DFT results

According to r²SCAN+rVV10, a Cl atom (bonded to 3 Ru of the surface) of the adsorbed product of the step HfCl4 → HfCl3* + Cl* on bare Ru(0001) surface (adsorption density 0.99 nm⁻²) (remark: the product may have lower forms) has a Cl–Ru bond length to the surface of 2.47 Å and a height h above the top non-H atom of the adsorbate-free slab of 1.9 Å.